Computed values

When interstitial Ag in 4H-SiC in P63mc (4H polytype, charge 0, spin 1/2, about Cs symmetry, nucleus: Ag with 5 C at 2.00 to 2.44 Å and 5 Si at 2.15 to 2.46 Å, part of the defect, 2.15 Å from the atom with the most spin) is calculated with PBEsol on HSE06 geometries (remark: transition-metal guests' couplings missed their lab check; this charge is never the stable one), the ¹⁰⁷Ag isotropic hyperfine parameter A_iso is 6.02 MHz and the b(¹⁰⁷Ag) (A∥ = a + 2b) is -3.77 MHz.